Relaxed structures from a DFT study of these cases:
- an N dangling bond (backed by two Si and one Ga) with Se in place of the N near the interface of Si3N4 on the polar faces of GaN
- an N dangling bond (backed by two Si and one Ga) near the interface of Si3N4 on the polar faces of GaN

They can include metastable forms and reference structures, such as a clean host or a free molecule. Learned potentials proposed many of the starting structures, and made any amorphous part.

A periodic cell (Ga75H20N145SeSi50), relaxed in r2SCAN:
291
Lattice="11.4786 0 0 -0.4415 11.4701 0 -0.2932 -0.2245 23.9293" pbc="T T T"
H 7.237 10.307 0.023
N 10.157 1.231 0.446
N 0.029 6.629 0.547
N 9.178 4.403 0.689
N 1.683 0.434 0.835
N 6.989 1.968 0.793
N 3.834 2.716 0.841
N 0.757 3.566 0.839
N 6.128 4.982 0.765
N 2.165 8.858 0.824
N 10.537 9.636 0.777
N 4.298 11.095 0.787
N 3.054 5.779 0.859
N 8.301 7.356 0.926
N 5.262 8.081 0.887
N 7.414 10.407 1.011
Ga 8.734 2.499 1.251
Ga 10.132 7.842 1.346
Ga 9.231 10.972 1.313
Ga 6.526 0.277 1.446
Ga 0.401 1.679 1.358
Ga 5.688 3.173 1.407
Ga 10.946 4.876 1.419
Ga 4.749 6.265 1.409
Ga 1.782 7.032 1.361
Ga 0.839 10.184 1.38
Ga 3.367 0.904 1.455
Ga 2.579 4.09 1.462
Ga 7.842 5.562 1.458
Ga 3.914 9.339 1.487
Ga 6.995 8.616 1.553
N 0.356 1.746 3.332
N 8.796 2.508 3.265
N 10.967 4.838 3.336
N 1.692 7.095 3.345
N 10.107 7.851 3.305
N 9.222 10.941 3.29
N 6.534 0.202 3.397
N 3.472 0.954 3.402
N 5.654 3.266 3.365
N 2.569 4.008 3.403
N 7.874 5.554 3.377
N 4.814 6.322 3.379
N 3.908 9.368 3.404
N 0.815 10.127 3.353
N 7.002 8.617 3.456
Ga 1.681 0.454 3.983
Ga 10.093 1.24 3.984
Ga 7.012 2.002 3.955
Ga 3.9 2.74 4.022
Ga 0.802 3.514 3.992
Ga 9.211 4.272 3.976
Ga 6.101 5.036 4.016
Ga 3.023 5.813 3.976
Ga -0.051 6.607 4.012
Ga 8.352 7.341 4.009
Ga 5.229 8.09 4.05
Ga 2.122 8.866 4.015
Ga 10.532 9.651 3.969
Ga 7.458 10.431 3.997
Ga 4.343 11.162 4.046
N 10.098 1.228 5.945
N 7.011 1.996 5.924
N 0.81 3.518 5.946
N 9.22 4.282 5.924
N 3.021 5.815 5.939
N 8.348 7.353 5.948
N 10.533 9.652 5.927
N 7.46 10.42 5.946
N 1.69 0.463 5.952
N 3.904 2.752 5.972
N 6.117 5.043 5.958
N -0.063 6.589 5.957
N 5.229 8.108 5.982
N 2.133 8.882 5.962
N 4.345 11.167 5.986
Ga 6.564 0.212 6.58
Ga 3.449 0.972 6.609
Ga 0.384 1.739 6.615
Ga 8.772 2.5 6.572
Ga 5.676 3.252 6.584
Ga 2.576 4.034 6.588
Ga 10.983 4.796 6.588
Ga 7.893 5.562 6.551
Ga 4.782 6.315 6.586
Ga 1.713 7.095 6.59
Ga 10.107 7.884 6.596
Ga 7.009 8.632 6.567
Ga 3.896 9.381 6.604
Ga 0.812 10.157 6.613
Ga 9.222 10.917 6.6
N 6.556 0.195 8.535
N 8.777 2.505 8.52
N 5.675 3.25 8.54
N 2.577 4.034 8.544
N 10.997 4.799 8.54
N 7.896 5.578 8.485
N 4.784 6.315 8.529
N 1.719 7.101 8.532
N 10.116 7.911 8.544
N 7.005 8.635 8.509
N 3.895 9.374 8.543
N 3.452 0.975 8.56
N 0.399 1.738 8.585
N 0.824 10.155 8.581
N 9.226 10.915 8.558
Ga 7.015 1.973 9.15
Ga 9.211 4.306 9.125
Ga 6.135 5.053 9.113
Ga -0.05 6.608 9.14
Ga 8.343 7.366 9.116
Ga 5.24 8.107 9.13
Ga 10.1 1.233 9.186
Ga 3.889 2.76 9.19
Ga 0.837 3.523 9.239
Ga 3.014 5.813 9.19
Ga 2.141 8.871 9.221
Ga 7.455 10.407 9.175
Ga 4.33 11.158 9.167
Ga 1.714 0.449 9.27
Ga 10.556 9.685 9.277
N 8.355 7.39 11.033
N 10.084 1.241 11.122
N 7.022 1.951 11.106
N 3.888 2.775 11.147
N 9.2 4.34 11.052
N 6.145 5.05 11.054
N 3.008 5.817 11.136
N -0.054 6.639 11.061
N 5.256 8.089 11.068
N 7.45 10.406 11.137
N 4.297 11.122 11.101
N 1.728 0.433 11.241
N 0.835 3.535 11.237
N 2.16 8.846 11.181
N 10.572 9.739 11.305
Ga 5.693 3.254 11.598
Ga 6.496 0.159 11.718
Ga 8.793 2.555 11.698
Ga 10.965 4.871 11.661
Ga 7.879 5.634 11.701
Ga 4.796 6.3 11.673
Ga 10.102 7.903 11.738
Ga 7.015 8.608 11.694
Ga 0.366 1.713 11.845
Ga 1.68 7.065 11.82
Ga 3.942 9.321 11.751
Ga 3.494 0.977 11.855
Ga 2.607 4.072 11.925
Ga 9.154 10.994 11.856
Ga 0.938 10.118 12.003
H 3.705 1.055 13.425
H 0.262 1.499 13.383
N 9.057 2.887 13.552
N 10.79 5.197 13.593
N 8.088 5.772 13.617
N 4.923 6.277 13.577
N 9.999 7.823 13.639
N 7.011 8.333 13.604
N 5.734 11.313 13.556
N 1.4 7.143 13.744
N 2.863 4.381 13.822
N 4.053 8.784 13.762
N 9.115 -0.096 13.898
Se 5.977 3.304 13.982
H -0.019 4.529 14.008
N 1.553 9.823 13.964
Si 9.139 4.536 14.073
H 4.211 9.737 14.122
Si 8.406 7.41 14.153
Si 5.488 7.736 14.202
Si -0.219 6.832 14.273
Si 4.394 4.92 14.398
H 9.43 10.898 14.446
H 0.426 2.641 14.459
Si 2.381 8.354 14.484
Si 7.067 11.01 14.607
Si 5.699 1.099 14.669
Si 8.892 1.628 14.697
N 0.528 3.375 15.165
N 7.364 1.182 15.308
Si 2.14 3.896 15.294
Si 0.899 10.589 15.272
N 1.533 0.791 15.532
N 9.178 4.298 15.742
N 10.681 10.63 15.707
N 3.357 2.737 15.842
N 4.669 0.38 15.94
N 10.105 1.798 15.935
N 5.687 7.625 15.914
N 8.462 7.819 15.87
N -0.405 6.777 16.025
N 6.613 10.103 15.966
N 4.586 4.932 16.119
Si 10.585 3.433 16.178
N 2.804 8.023 16.171
Si -0.085 0.789 16.316
Si 3.037 1.17 16.288
H 9.009 5.09 16.347
N 1.889 5.229 16.437
Si 7.04 8.527 16.486
Si 9.799 7.57 16.913
Si 4.367 7.891 16.913
N 1.3 10.007 16.913
H 6.414 2.072 17.049
Si 4.516 3.382 16.957
Si 5.292 10.801 16.956
Si 0.444 5.73 17.174
Si 3.357 5.405 17.269
Si -0.352 10.177 17.323
N 11.028 4.188 17.622
Si 2.516 9.14 17.623
N 4.258 9.53 17.565
N 5.677 2.376 17.69
N 2.613 1.33 17.937
H 6.796 6.037 17.858
N -0.129 0.295 18.036
N 10.3 8.9 17.956
N 9.386 6.425 18.107
N 4.01 6.706 18.146
N 6.846 0.102 18.186
N 3.477 3.988 18.212
N 7.089 8.732 18.191
H 2.069 0.583 18.341
H 8.748 2.102 18.627
N 0.584 6.727 18.608
Si 7.916 5.978 18.811
Si 2.665 2.71 18.944
Si 7.369 10.342 18.899
Si 5.894 1.274 19.141
N 9.626 2.179 19.135
Si 10.038 3.863 19.064
N 8.338 4.409 19.341
Si 10.359 0.667 19.436
Si 10.55 6.493 19.396
N 2.095 8.832 19.355
N 8.974 10.655 19.518
Si 10.104 9.28 19.66
Si 6.497 8.106 19.756
Si 4.261 6.271 19.857
N 4.966 -0.075 19.953
N 1.286 3.009 19.967
Si 1.589 7.251 19.956
N 3.803 2.287 20.131
N 10.91 4.952 20.088
N 5.415 4.895 20.177
N 2.548 5.841 20.288
N 7.491 6.837 20.274
N 9.888 7.758 20.337
N 4.89 7.91 20.309
N 6.631 9.743 20.334
N 6.384 2.466 20.361
Si 7.104 4.024 20.444
N 2.134 0.306 20.517
Si 1.11 4.634 20.62
N -0.037 9.873 20.619
Si 1.708 10.051 20.598
Si 3.768 0.726 20.804
Si 4.883 3.36 20.759
Si 4.774 9.73 20.816
N 10.982 0.923 21.148
Si 1.122 1.585 21.062
H -0.397 10.687 21.134
Si 8.686 7.36 21.49
H 0.157 8.224 21.537
N 0.695 7.357 21.575
N 3.131 9.872 21.689
Si 7.253 10.089 21.931
N 8.356 0.278 22.156
N 7.356 4.286 22.18
N 0.764 4.819 22.329
N 8.194 8.737 22.334
N 4.509 3.631 22.418
N 9.539 6.016 22.375
N 5.523 10.145 22.416
H 7.557 0.817 22.511
N 4.071 0.934 22.479
Si 9.796 1.251 22.508
N 1.668 2.294 22.542
N 10.113 3.025 22.525
H 5.494 6.115 22.565
Si -0.169 6.228 22.659
Si 8.962 4.386 22.842
Si 5.781 4.717 22.945
Si 3.421 2.401 23.05
Si 0.372 3.343 23.048
Si 4.045 10.825 22.969
H 1.93 8.631 23.731
H 10.172 9.395 23.685
H 7.952 7.288 23.846
H 5.007 7.912 23.796

A periodic cell (Ga75H20N145SeSi50, charge +1, net moment 1 μB), relaxed in r2SCAN:
291
Lattice="11.4786 0 0 -0.4415 11.4701 0 -0.2932 -0.2245 23.9293" pbc="T T T"
H 7.238 10.312 0.016
N 10.167 1.231 0.442
N 0.036 6.636 0.542
N 9.182 4.408 0.686
N 6.991 1.974 0.783
N 3.842 2.725 0.838
N 0.755 3.583 0.839
N 6.132 4.99 0.756
N 3.063 5.785 0.846
N 2.178 8.864 0.799
N 10.539 9.643 0.753
N 4.303 11.098 0.782
N 8.304 7.363 0.915
N 5.267 8.086 0.877
N 1.683 0.467 1.004
N 7.421 10.41 1.003
Ga 8.728 2.515 1.25
Ga 10.129 7.84 1.335
Ga 9.229 10.977 1.311
Ga 6.546 0.283 1.446
Ga 0.325 1.764 1.392
Ga 5.706 3.192 1.406
Ga 10.942 4.9 1.418
Ga 4.757 6.27 1.405
Ga 1.788 7.029 1.355
Ga 0.827 10.111 1.377
Ga 3.469 0.94 1.484
Ga 2.585 4.103 1.462
Ga 7.845 5.571 1.453
Ga 7 8.62 1.549
Ga 3.929 9.339 1.485
N 0.364 1.75 3.333
N 8.804 2.514 3.259
N 10.973 4.846 3.332
N 1.697 7.107 3.333
N 10.115 7.862 3.293
N 0.826 10.15 3.323
N 9.228 10.948 3.282
N 6.54 0.21 3.391
N 3.476 0.96 3.403
N 5.66 3.272 3.36
N 2.575 4.017 3.397
N 7.881 5.562 3.37
N 4.82 6.329 3.371
N 7.008 8.623 3.449
N 3.915 9.375 3.396
Ga 1.688 0.466 4.009
Ga 10.087 1.243 3.993
Ga 7.018 2.009 3.96
Ga 3.91 2.761 4.031
Ga 0.81 3.535 4.002
Ga 9.216 4.281 3.978
Ga 6.109 5.045 4.016
Ga 3.031 5.825 3.978
Ga -0.046 6.616 4.012
Ga 8.358 7.348 4.008
Ga 2.136 8.871 4.013
Ga 10.53 9.657 3.967
Ga 7.462 10.434 3.999
Ga 5.239 8.093 4.05
Ga 4.359 11.16 4.054
N 10.106 1.234 5.941
N 7.018 2.001 5.921
N 0.817 3.522 5.943
N 9.226 4.288 5.92
N 3.027 5.822 5.934
N 8.356 7.36 5.942
N 10.545 9.66 5.915
N 7.468 10.425 5.941
N 1.697 0.469 5.953
N 3.91 2.758 5.969
N 6.123 5.049 5.953
N -0.056 6.596 5.951
N 5.235 8.114 5.977
N 2.137 8.892 5.951
N 4.351 11.173 5.983
Ga 6.573 0.217 6.586
Ga 3.459 0.978 6.618
Ga 0.388 1.747 6.625
Ga 8.777 2.507 6.576
Ga 5.685 3.259 6.589
Ga 2.583 4.042 6.595
Ga 10.987 4.803 6.591
Ga 7.899 5.569 6.553
Ga 4.789 6.32 6.589
Ga 1.719 7.101 6.592
Ga 10.114 7.89 6.596
Ga 7.015 8.637 6.57
Ga 3.903 9.386 6.607
Ga 0.818 10.16 6.623
Ga 9.229 10.921 6.603
N 6.563 0.198 8.533
N 8.784 2.508 8.518
N 5.682 3.254 8.538
N 2.583 4.038 8.543
N 11.004 4.803 8.537
N 7.903 5.582 8.483
N 4.791 6.318 8.527
N 1.726 7.106 8.528
N 10.124 7.917 8.54
N 7.012 8.639 8.507
N 3.901 9.378 8.54
N 3.459 0.979 8.56
N 0.406 1.742 8.584
N 0.831 10.159 8.58
N 9.234 10.918 8.554
Ga 9.217 4.309 9.127
Ga 6.142 5.057 9.117
Ga -0.043 6.613 9.142
Ga 8.35 7.37 9.118
Ga 5.246 8.11 9.133
Ga 10.105 1.235 9.19
Ga 7.022 1.976 9.154
Ga 3.897 2.765 9.195
Ga 0.844 3.527 9.243
Ga 3.021 5.817 9.193
Ga 2.148 8.874 9.226
Ga 7.462 10.409 9.178
Ga 4.337 11.16 9.171
Ga 1.72 0.453 9.276
Ga 10.562 9.688 9.282
N 8.362 7.392 11.033
N 10.091 1.241 11.121
N 7.029 1.952 11.106
N 3.895 2.776 11.148
N 9.207 4.341 11.051
N 6.151 5.051 11.054
N 3.015 5.818 11.135
N -0.047 6.64 11.059
N 5.263 8.091 11.068
N 7.457 10.407 11.136
N 4.304 11.123 11.102
N 1.734 0.435 11.241
N 0.842 3.537 11.236
N 2.167 8.847 11.18
N 10.579 9.74 11.304
Ga 5.7 3.256 11.602
Ga 6.503 0.16 11.72
Ga 8.8 2.556 11.7
Ga 10.971 4.872 11.662
Ga 7.886 5.635 11.703
Ga 4.803 6.301 11.675
Ga 10.109 7.904 11.74
Ga 7.022 8.609 11.696
Ga 0.372 1.714 11.847
Ga 1.686 7.065 11.821
Ga 3.95 9.322 11.755
Ga 3.501 0.979 11.858
Ga 2.614 4.073 11.928
Ga 9.16 10.995 11.86
Ga 0.945 10.119 12.005
H 3.708 1.057 13.428
H 0.269 1.497 13.384
N 9.063 2.884 13.553
N 10.798 5.194 13.593
N 8.095 5.77 13.617
N 4.93 6.274 13.578
N 10.008 7.821 13.639
N 7.018 8.332 13.605
N 5.739 11.31 13.557
N 1.408 7.14 13.744
N 2.872 4.377 13.824
N 4.061 8.782 13.763
N 9.121 -0.098 13.896
Se 5.986 3.301 13.984
H -0.011 4.526 14.007
N 1.562 9.821 13.962
Si 9.146 4.534 14.074
H 4.219 9.734 14.124
Si 8.413 7.407 14.152
Si 5.495 7.733 14.202
Si -0.211 6.829 14.272
Si 4.403 4.916 14.4
H 9.436 10.895 14.444
H 0.432 2.639 14.459
Si 2.389 8.351 14.482
Si 7.073 11.006 14.606
Si 5.708 1.096 14.671
Si 8.898 1.625 14.697
N 0.535 3.371 15.167
N 7.371 1.176 15.311
Si 2.148 3.89 15.293
Si 0.907 10.586 15.269
N 1.54 0.788 15.533
N 9.187 4.297 15.743
N 10.688 10.626 15.704
N 3.364 2.733 15.846
N 4.675 0.376 15.942
N 10.111 1.794 15.937
N 5.694 7.619 15.915
N 8.469 7.814 15.87
N -0.396 6.772 16.025
N 6.62 10.098 15.967
N 4.594 4.926 16.124
Si 10.592 3.429 16.177
N 2.812 8.02 16.171
Si -0.079 0.786 16.312
Si 3.044 1.165 16.289
H 9.016 5.088 16.348
N 1.898 5.223 16.439
Si 7.047 8.522 16.484
Si 9.806 7.564 16.91
Si 4.374 7.885 16.912
N 1.306 10.004 16.913
Si 4.524 3.377 16.959
Si 5.298 10.795 16.953
H 6.419 2.065 17.051
Si 0.452 5.724 17.171
Si 3.364 5.399 17.27
Si -0.346 10.171 17.317
N 11.037 4.181 17.625
Si 2.524 9.136 17.617
N 4.266 9.524 17.568
N 5.684 2.37 17.695
N 2.617 1.323 17.941
H 6.799 6.032 17.862
N -0.123 0.289 18.035
N 10.308 8.894 17.955
N 9.393 6.419 18.107
N 4.015 6.701 18.148
N 6.853 0.095 18.188
N 3.485 3.982 18.218
N 7.096 8.724 18.191
H 2.06 0.579 18.334
H 8.759 2.098 18.613
N 0.592 6.72 18.608
Si 7.923 5.974 18.81
Si 2.672 2.702 18.945
Si 7.375 10.334 18.895
Si 5.906 1.266 19.139
N 9.628 2.173 19.139
Si 10.044 3.857 19.062
N 8.345 4.405 19.343
Si 10.359 0.658 19.424
Si 10.557 6.486 19.392
N 2.104 8.826 19.354
N 8.979 10.646 19.52
Si 10.112 9.272 19.655
Si 6.503 8.099 19.752
Si 4.267 6.267 19.854
Si 1.598 7.245 19.95
N 4.975 -0.081 19.96
N 1.3 3 19.99
N 3.802 2.281 20.141
N 10.918 4.945 20.091
N 5.422 4.891 20.181
N 2.554 5.834 20.29
N 7.498 6.833 20.276
N 9.9 7.75 20.337
N 4.897 7.904 20.312
N 6.637 9.736 20.334
N 6.388 2.46 20.365
Si 7.108 4.02 20.439
N 2.137 0.295 20.523
Si 1.119 4.633 20.616
N -0.03 9.864 20.622
Si 1.715 10.039 20.592
Si 3.771 0.719 20.801
Si 4.888 3.355 20.754
Si 4.784 9.721 20.811
N 10.981 0.914 21.147
Si 1.12 1.57 21.059
H -0.393 10.681 21.127
Si 8.695 7.357 21.485
H 0.161 8.212 21.535
N 0.706 7.35 21.578
N 3.137 9.864 21.694
Si 7.264 10.082 21.925
N 8.359 0.276 22.16
N 7.357 4.286 22.178
N 0.778 4.806 22.331
N 8.213 8.737 22.336
N 4.509 3.63 22.416
N 9.548 6.011 22.375
N 5.535 10.137 22.42
H 7.555 0.817 22.5
N 4.064 0.925 22.485
Si 9.794 1.253 22.486
N 10.11 3.022 22.525
N 1.646 2.237 22.582
H 5.49 6.12 22.559
Si -0.16 6.221 22.65
Si 8.961 4.389 22.837
Si 5.783 4.723 22.934
Si 3.434 2.401 23.044
Si 0.361 3.337 23.044
Si 4.059 10.818 22.958
H 1.949 8.619 23.706
H 10.149 9.387 23.662
H 7.953 7.299 23.834
H 5.014 7.917 23.786

A periodic cell (Ga75H20N145SeSi50, charge +2), relaxed in r2SCAN:
291
Lattice="11.4786 0 0 -0.4415 11.4701 0 -0.2932 -0.2245 23.9293" pbc="T T T"
H 7.236 10.306 0.021
N 10.163 1.231 0.443
N 0.032 6.631 0.545
N 9.183 4.403 0.687
N 6.992 1.969 0.791
N 3.84 2.718 0.839
N 0.759 3.568 0.84
N 6.13 4.983 0.76
N 2.171 8.861 0.816
N 10.541 9.638 0.769
N 4.301 11.097 0.786
N 1.687 0.447 0.886
N 3.053 5.779 0.901
N 8.303 7.356 0.922
N 5.266 8.084 0.88
N 7.418 10.408 1.008
Ga 8.737 2.501 1.257
Ga 10.129 7.846 1.347
Ga 9.232 10.971 1.315
Ga 0.381 1.696 1.373
Ga 5.697 3.177 1.413
Ga 10.945 4.88 1.424
Ga 4.773 6.273 1.411
Ga 1.768 7.048 1.371
Ga 0.838 10.17 1.379
Ga 6.535 0.276 1.452
Ga 3.396 0.911 1.467
Ga 2.575 4.068 1.472
Ga 7.848 5.564 1.46
Ga 3.921 9.34 1.489
Ga 7.001 8.618 1.555
N 0.361 1.747 3.335
N 8.8 2.509 3.263
N 10.972 4.839 3.336
N 1.697 7.096 3.342
N 10.112 7.853 3.302
N 0.822 10.133 3.345
N 9.227 10.943 3.287
N 6.539 0.205 3.396
N 3.476 0.956 3.404
N 5.659 3.267 3.365
N 2.574 4.013 3.404
N 7.878 5.555 3.374
N 4.814 6.323 3.372
N 3.913 9.37 3.402
N 7.006 8.618 3.454
Ga 1.685 0.457 3.992
Ga 10.092 1.239 3.988
Ga 7.018 2.003 3.961
Ga 3.909 2.744 4.028
Ga 0.803 3.519 3.999
Ga 9.214 4.274 3.978
Ga 6.108 5.037 4.017
Ga 3.028 5.817 3.986
Ga -0.051 6.609 4.014
Ga 8.357 7.343 4.01
Ga 2.13 8.871 4.016
Ga 10.534 9.652 3.969
Ga 7.463 10.431 3.999
Ga 4.352 11.161 4.05
Ga 5.235 8.094 4.05
N 10.105 1.231 5.943
N 7.017 1.998 5.925
N 0.817 3.519 5.947
N 9.226 4.284 5.923
N 3.027 5.817 5.94
N 8.354 7.355 5.946
N 10.541 9.654 5.924
N 7.466 10.421 5.945
N 1.696 0.464 5.953
N 3.909 2.754 5.972
N 6.121 5.046 5.956
N -0.056 6.591 5.956
N 5.235 8.108 5.979
N 2.137 8.884 5.959
N 4.35 11.169 5.986
Ga 7.899 5.565 6.55
Ga 6.571 0.213 6.58
Ga 3.455 0.972 6.61
Ga 0.389 1.74 6.617
Ga 8.778 2.502 6.572
Ga 5.684 3.255 6.585
Ga 2.582 4.036 6.591
Ga 10.988 4.798 6.588
Ga 4.789 6.317 6.588
Ga 1.718 7.097 6.591
Ga 10.112 7.886 6.594
Ga 7.015 8.633 6.565
Ga 3.902 9.382 6.603
Ga 0.817 10.158 6.615
Ga 9.228 10.919 6.598
N 6.562 0.196 8.533
N 8.785 2.507 8.519
N 5.682 3.252 8.542
N 2.584 4.036 8.547
N 11.004 4.801 8.54
N 7.903 5.58 8.485
N 4.791 6.317 8.531
N 1.727 7.102 8.533
N 10.123 7.912 8.543
N 7.012 8.636 8.508
N 3.902 9.375 8.541
N 3.458 0.977 8.562
N 0.407 1.74 8.586
N 0.832 10.158 8.583
N 9.234 10.918 8.555
Ga 7.024 1.973 9.143
Ga 9.217 4.307 9.121
Ga 6.144 5.056 9.109
Ga -0.044 6.61 9.136
Ga 8.35 7.368 9.112
Ga 5.248 8.109 9.127
Ga 10.107 1.234 9.183
Ga 3.896 2.761 9.186
Ga 0.842 3.524 9.235
Ga 3.023 5.814 9.185
Ga 2.149 8.872 9.214
Ga 7.463 10.407 9.168
Ga 4.337 11.159 9.16
Ga 1.72 0.452 9.269
Ga 10.561 9.686 9.269
N 8.363 7.392 11.033
N 10.094 1.244 11.122
N 7.031 1.951 11.103
N 9.208 4.342 11.052
N 6.153 5.053 11.056
N 3.019 5.817 11.139
N -0.046 6.641 11.062
N 5.265 8.091 11.068
N 7.459 10.407 11.132
N 4.304 11.123 11.098
N 1.737 0.437 11.248
N 3.896 2.775 11.152
N 0.843 3.537 11.24
N 2.167 8.846 11.18
N 10.578 9.74 11.302
Ga 5.706 3.256 11.578
Ga 6.506 0.159 11.701
Ga 8.801 2.557 11.691
Ga 10.971 4.872 11.655
Ga 7.889 5.637 11.694
Ga 4.808 6.304 11.668
Ga 10.109 7.906 11.731
Ga 7.025 8.612 11.689
Ga 3.951 9.323 11.74
Ga 0.372 1.716 11.846
Ga 1.689 7.065 11.802
Ga 9.161 10.997 11.844
Ga 3.507 0.975 11.851
Ga 2.615 4.072 11.907
Ga 0.939 10.118 11.983
H 3.755 1.055 13.431
H 0.263 1.512 13.388
N 5.742 11.308 13.545
N 9.051 2.89 13.552
N 10.796 5.196 13.595
N 8.097 5.778 13.617
N 4.931 6.285 13.58
N 10.013 7.822 13.638
N 7.023 8.345 13.606
N 1.422 7.124 13.745
N 2.878 4.386 13.837
N 4.063 8.788 13.764
N 9.118 -0.093 13.895
Se 5.973 3.297 13.977
H -0.017 4.524 14.004
N 1.541 9.791 13.964
Si 9.143 4.536 14.075
H 4.218 9.743 14.119
Si 8.415 7.416 14.153
Si 5.501 7.746 14.201
Si -0.215 6.824 14.276
Si 4.421 4.933 14.411
H 9.433 10.897 14.438
H 0.432 2.646 14.461
Si 2.404 8.348 14.482
Si 5.687 1.087 14.648
Si 7.071 11.002 14.595
Si 8.895 1.625 14.689
N 0.53 3.376 15.174
N 7.357 1.179 15.295
Si 2.135 3.904 15.312
Si 0.895 10.572 15.272
N 1.539 0.777 15.522
N 9.181 4.302 15.745
N 10.681 10.624 15.709
N 3.35 2.747 15.845
N 4.668 0.382 15.933
N 10.105 1.796 15.934
N 5.698 7.626 15.915
N 8.473 7.822 15.872
N -0.393 6.779 16.028
N 6.615 10.105 15.962
N 4.602 4.934 16.13
Si 10.582 3.43 16.183
N 2.818 8.014 16.173
Si -0.086 0.785 16.309
Si 3.04 1.164 16.275
H 9.008 5.095 16.348
N 1.899 5.234 16.45
Si 7.051 8.53 16.486
Si 9.808 7.571 16.915
Si 4.382 7.888 16.917
N 1.303 9.998 16.912
Si 5.3 10.807 16.95
Si 4.53 3.384 16.956
H 6.425 2.072 17.052
Si 0.445 5.731 17.179
Si 3.371 5.409 17.278
Si -0.348 10.177 17.325
N 11.033 4.189 17.627
Si 2.519 9.137 17.628
N 4.257 9.533 17.554
N 5.676 2.363 17.685
N 2.609 1.331 17.924
H 6.809 6.034 17.858
N -0.119 0.297 18.034
N 10.309 8.897 17.963
N 9.4 6.428 18.116
N 6.846 0.102 18.184
N 3.486 3.984 18.21
N 4.022 6.709 18.153
N 7.094 8.735 18.19
H 2.023 0.6 18.302
H 8.745 2.106 18.648
N 0.595 6.725 18.614
Si 7.928 5.977 18.812
Si 2.673 2.701 18.943
Si 7.374 10.345 18.899
Si 5.889 1.268 19.144
N 9.635 2.18 19.137
Si 10.046 3.86 19.069
N 8.354 4.411 19.349
Si 10.366 0.668 19.435
Si 10.561 6.496 19.405
N 2.104 8.829 19.356
N 8.98 10.657 19.515
Si 10.108 9.286 19.659
Si 6.508 8.112 19.756
Si 4.277 6.275 19.863
N 4.973 -0.088 19.953
N 1.309 3.007 19.98
Si 1.602 7.249 19.958
N 3.832 2.271 20.108
N 10.934 4.952 20.09
N 5.427 4.894 20.171
N 2.563 5.841 20.292
N 7.506 6.843 20.274
N 9.892 7.761 20.344
N 4.902 7.91 20.312
N 6.641 9.746 20.336
N 6.395 2.466 20.352
Si 7.117 4.022 20.447
N 2.14 0.304 20.51
Si 1.136 4.634 20.627
N -0.031 9.869 20.623
Si 1.716 10.049 20.598
Si 3.774 0.717 20.801
Si 4.891 3.358 20.754
Si 4.783 9.726 20.821
N 10.988 0.918 21.149
Si 1.126 1.576 21.064
H -0.394 10.679 21.143
Si 8.691 7.359 21.503
H 0.167 8.226 21.539
N 0.692 7.351 21.566
N 3.135 9.87 21.69
Si 7.26 10.092 21.934
N 8.359 0.281 22.155
N 7.36 4.284 22.179
N 0.779 4.816 22.334
N 8.201 8.739 22.338
N 4.508 3.631 22.41
N 9.548 6.009 22.369
N 5.529 10.143 22.418
H 7.561 0.819 22.514
N 4.076 0.932 22.475
Si 9.8 1.25 22.509
N 10.12 3.025 22.52
N 1.669 2.277 22.552
H 5.491 6.112 22.557
Si -0.165 6.224 22.664
Si 8.966 4.382 22.846
Si 5.785 4.716 22.943
Si 0.371 3.337 23.05
Si 4.053 10.824 22.971
Si 3.429 2.397 23.051
H 1.939 8.631 23.724
H 10.17 9.395 23.678
H 7.95 7.289 23.843
H 5.014 7.917 23.79
